Calculated properties

hydroxylated monoclinic-phase ZrO2 (-111), bridging OH site density 4.5 per nm², reaction OH* + CF3COOH → O2CCF3* + H2O (surface group's replacement), 1.33 nm² cell by HSE06-D3(BJ)//r²SCAN+rVV10 (remark: not checked against measurements) → E_rxn at the most stable site found (separated products vs. separated reactants) -1.39 eV
pristine Ge(100) with tilted dimers in a p(2×2) arrangement, reaction BCl3 → BCl2* + Cl*, 1.28 nm² cell by optB88-vdW//r²SCAN+rVV10 (remark: not checked against measurements) → reaction energy to the adsorbed products, relative to the separated reactants -1.14 eV